| Compound | Symmetry | Case | Theory | Remark | Result | expt. |
|---|---|---|---|---|---|---|
| ordered W$_{0.5}$Mo$_{0.5}$ | P4/mmm, #123 | - | PBE+rVV10L | - | DOS within ~0.2 eV of E$_{F}$ 0.541 states/eV per atom | - |
| cubic perovskite CoSrO$_{3}$ | Pm$\bar{3}$m, #221 | - | RPBE | - | DOS within ~0.2 eV of E$_{F}$ 0.696 states/eV per atom; spin polarization near E$_{F}$ -75.56 %; largest single-site spin moment (m$_{max}$) 1.757 Bohr magnetons | ordered moment 2.5 μB (cubic perovskite, single crystal, for Co, high-pressure synthesis) |
| AuCuSb2 | P-3m1 | - | PBE | - | DOS within ~0.2 eV of E$_{F}$ 0.438 states/eV per atom; average Fermi velocity 7.973 10⁵ m/s | - |
| Fe$_{3}$Mn | Cmmm, #65 | - | PBEsol | doubtful | DOS within ~0.2 eV of E$_{F}$ 1.699 states/eV per atom; average Fermi velocity 2.877 10⁵ m/s | - |
| VRuO$_{4}$ | Cmmm, #65 | - | PBEsol | - | DOS within ~0.2 eV of E$_{F}$ 0.577 states/eV per atom | - |
| ordered Cd$_{0.5}$Zn$_{0.5}$O | P4/mmm, #123 | - | RPBE | doubtful | DOS within ~0.2 eV of E$_{F}$ 0.030 states/eV per atom | - |
| MnGeSSe | Pmn21 | - | r2SCAN+rVV10 | - | DOS within ~0.2 eV of E$_{F}$ 0.033 states/eV per atom; spin polarization near E$_{F}$ -12.15 %; largest single-site spin moment (m$_{max}$) 4.455 Bohr magnetons | - |
| NiTi$_{2}$ZrSi$_{4}$ | Pm, #6 | - | LAK | doubtful: the average over energy may be far from the value at the Fermi level itself, and can even change the other way | DOS within ~0.2 eV of E$_{F}$ 0.493 states/eV per atom | - |
| Al$_{5}$CuCo | Cm, #8 | [010] axis strained uniaxially by +1.2% | LAK | - | DOS within ~0.2 eV of E$_{F}$ 0.312 states/eV per atom | - |
| ordered Hf$_{0.25}$Ti$_{0.75}$N | P4/mmm, #123 | - | PBEsol | - | DOS within ~0.2 eV of E$_{F}$ 0.399 states/eV per atom | - |
| NiHfSi$_{2}$ | Pmn2$_{1}$, #31 | (001) in-plane biaxial strain of +2.25%, no out-of-plane cell relaxation | LDA | - | DOS within ~0.2 eV of E$_{F}$ 0.305 states/eV per atom | - |
| TaTi$_{2}$HfSi$_{4}$ | Pmmm, #47 | - | LAK | - | DOS within ~0.2 eV of E$_{F}$ 0.512 states/eV per atom | - |
| InCdNb$_{6}$ | Pm$\bar{3}$, #200 | - | PBE | - | DOS within ~0.2 eV of E$_{F}$ 1.503 states/eV per atom | - |
| PtIrW$_{2}$ | Pmm2, #25 | - | r²SCAN | - | DOS within ~0.2 eV of E$_{F}$ 0.451 states/eV per atom; average Fermi velocity 5.637 10⁵ m/s | - |
| Ag2I3 | R-3c | - | PBEsol | - | DOS within ~0.2 eV of E$_{F}$ 1.008 states/eV per atom | - |
| MoTi$_{4}$C$_{5}$ | R$\bar{3}$m, #166 | [0001] axis strained uniaxially by +0.5% | rev-vdW-DF2 | - | DOS within ~0.2 eV of E$_{F}$ 0.253 states/eV per atom | - |
| PbVO3 | P4mm | -0.8% biaxial strain in the (110) plane | PBEsol | - | DOS within ~0.2 eV of E$_{F}$ 0.445 states/eV per atom; spin polarization near E$_{F}$ 99.91 %; largest single-site spin moment (m$_{max}$) 0.960 Bohr magnetons; E$_{strained}$ − E$_{unstrained}$ 1.305 meV/atom; average in-plane stress (tensile positive) -1.299 GPa | - |
| TaAl2 | Cmmm | on the lattice of TaZn2 | PBE | - | DOS within ~0.2 eV of E$_{F}$ 0.448 states/eV per atom | - |
| MnAs | Fm$\bar{3}$m, #225 | - | LDA | - | DOS within ~0.2 eV of E$_{F}$ 0.750 states/eV per atom; average Fermi velocity 5.533 10⁵ m/s; spin polarization near E$_{F}$ -22.81 %; largest single-site spin moment (m$_{max}$) 3.011 Bohr magnetons; relative energy vs. the Pnma polymorph 394.4 meV/atom | MnAs (NiAs type, P63/mmc): ordered moment 2.7 μB (powder, for Mn, 293 K, magnetic form factor extrapolated to zero scattering vector, neutron diffraction) |
| ordered Hf$_{0.4}$Zr$_{0.2}$Ti$_{0.4}$N | Imm2, #44 | - | LDA | - | DOS within ~0.2 eV of E$_{F}$ 0.389 states/eV per atom | - |
| ordered W$_{0.8}$Mo$_{0.2}$N | Cm, #8 | external pressure of 8 GPa | PBE | - | DOS within ~0.2 eV of E$_{F}$ 0.528 states/eV per atom | - |
| Bi$_{5}$Pb | P$\bar{6}$2m, #189 | external pressure of 6 GPa | WC | doubtful | DOS within ~0.2 eV of E$_{F}$ 0.520 states/eV per atom | - |
| Hg$_{2}$O | Pn$\bar{3}$m, #224 | - | r²SCAN | - | DOS within ~0.2 eV of E$_{F}$ 0.292 states/eV per atom | - |
| FeSe | - | sheet, on the lattice of FeTe | PBEsol | doubtful | DOS within ~0.2 eV of E$_{F}$ 0.717 states/eV per atom | - |